Simulation summary

Compound & Space group & Theory & Lattice thermal conductivity anisotropy ratio κ_max/κ_min at 300 K (BTE, r2SCAN) & Lattice thermal conductivity along the least conductive direction at 300 K (BTE, r2SCAN) [W/m·K] & Average frequency-normalised phonon broadening at 300 K from r2SCAN including dispersion interactions [%] & Directionally averaged lattice thermal conductivity κL at 300 K from the r2SCAN phonon BTE [W/m·K] \\
\hline
cubic MgCd₃Se₄ & P4̄3m, #215 & Boltzmann equation in r2SCAN+rVV10 & 1.00 & 4.73 & 1.9 & 4.73 \\